Computed values

[transition-state theory on rev-vdW-DF2//r²SCAN+rVV10] bare W(110), MoCl5 adsorbed on a full inhibitor layer of benzaldehyde (bound by benzaldehyde → C7H5O* + ½ H2; 2.0 per nm²), less one molecule per cell,, 1.48 nm² cell (remark: not checked against measurements; with estimated vibrations): Ea(molecular desorption, 400 °C) in the Arrhenius rate law = 6.10 eV, log10 k_des (k_des in s⁻¹) for desorption of the intact molecule at 250 °C = -40.1, log10 k_des (k_des in s⁻¹) for desorption of the intact molecule at 400 °C = -27.0, log10 k_des (k_des in s⁻¹) for desorption of the intact molecule at 550 °C = -18.7
[transition-state theory on HSE06-D3(BJ)//r²SCAN+rVV10] methylated amorphous SiO2 (a model of SiOCH), with 2.8 Si-CH3 and 1.4 OH per nm², tetrakis(dimethylamido)hafnium adsorbed on a full inhibitor layer of acetic acid (bound by AcOH + OH* → C2H3O2* + H2O; 0.7 per nm²), 1.45 nm² cell (remark: not checked against measurements; one patch of a glass that a learned potential made; the slab may have a lower form; with estimated vibrations): Ea(molecular desorption, 250 °C) in the Arrhenius rate law = 0.82 eV, log10 k_des (k_des in s⁻¹) for desorption of the intact molecule at 150 °C = 9.3, log10 k_des (k_des in s⁻¹) for desorption of the intact molecule at 250 °C = 11.2, log10 k_des (k_des in s⁻¹) for desorption of the intact molecule at 350 °C = 12.5
[transition-state theory on r²SCAN+rVV10] amorphous Si3N4 with surface densities of 4.3 NH2 and 4.3 NH per nm², methanesulfonic acid adsorbed, A = 1.16 nm² per cell (remark: not checked against measurements; one patch of a glass that a learned potential made; the slab has a lower form): Ea(molecular desorption, 250 °C) in the Arrhenius rate law = 1.05 eV, log10(ν_des / s⁻¹) for desorption of the intact molecule at 250 °C = 17.5, log10 k_des (k_des in s⁻¹) for desorption of the intact molecule at 150 °C = 4.9, log10 k_des (k_des in s⁻¹) for desorption of the intact molecule at 250 °C = 7.3, log10 k_des (k_des in s⁻¹) for desorption of the intact molecule at 350 °C = 9.0, log10 k_des (k_des in s⁻¹) for desorption of the intact molecule at 450 °C = 10.1
[transition-state theory on rev-vdW-DF2//r²SCAN+rVV10] clean Ru(0001) surface, RuO4 adsorbed on a full inhibitor layer of acetic acid (bound by AcOH → C2H3O2* + ½ H2; 7.6 per nm²), A = 1.57 nm² per cell (remark: not checked against measurements; each molecule is taken to wait as the bound ion; the adsorbed precursor is ionized, so this holds only at about one per cell; with estimated vibrations): Ea(molecular desorption, 250 °C) in the Arrhenius rate law = 0.93 eV, log10 k_des (k_des in s⁻¹) for desorption of the intact molecule at 150 °C = 4.3, log10 k_des (k_des in s⁻¹) for desorption of the intact molecule at 250 °C = 6.5, log10 k_des (k_des in s⁻¹) for desorption of the intact molecule at 350 °C = 7.9
[transition-state theory on HSE06-D3(BJ)//r²SCAN+rVV10] a-Al2O3 with a surface OH coverage of 7.2 per nm², MoF6 adsorbed on a full inhibitor layer of acetic acid (bound by AcOH + OH* → C2H3O2* + H2O; 5.4 per nm²), less one molecule per cell,, A = 1.11 nm² per cell (remark: not checked against measurements; one patch of a glass that a learned potential made; the reference layer relaxed to a lower form; the slab has a lower form; with estimated vibrations): Ea(molecular desorption, 400 °C) in the Arrhenius rate law = 0.39 eV, log10 k_des (k_des in s⁻¹) for desorption of the intact molecule at 250 °C = 11.5, log10 k_des (k_des in s⁻¹) for desorption of the intact molecule at 400 °C = 12.4, log10 k_des (k_des in s⁻¹) for desorption of the intact molecule at 550 °C = 12.9